ωB97M-V//ωB97X-D3(BJ) gives the gas-phase ion-pair formation e⁻ + SiMe(NMe2)2 → Si(NMe2)2⁺ + CH3⁻ + e⁻ (remark: not checked against measurements) a thermodynamic energy threshold E_thr at 0 K of 9.15 eV.